Calculated properties

* underdense amorphous InGaZnO4 of density 4.75 g/cm³, Zn atom (bonded to 4 O at 1.85 to 2.05 Å), sample 6, generated by quenching, no defect introduced: LAK on r2SCAN geometries (remark: such values missed their lab check; a learned potential made the glass; the sign means little, as η is near 1) zinc-67 quadrupolar coupling C_Q -32.3 MHz
* amorphous In-Zn-O with In:Zn = 1:3, Zn atom (bonded to 5 O; to 4 O without the defect; 2.09 Å from the defect) at an O vacancy (charge +2; the missing O was bonded to 1 In and 3 Zn; nearest metals Zn at 2.1 Å, In at 2.2 Å, Zn at 2.3 Å, Zn at 2.4 Å and In at 3.4 Å): r²SCAN (remark: such values missed their lab check; a learned potential made the glass; includes a lasting rearrangement of the glass) zinc-67 quadrupolar coupling C_Q -23.0 MHz, quadrupole asymmetry parameter η 0.61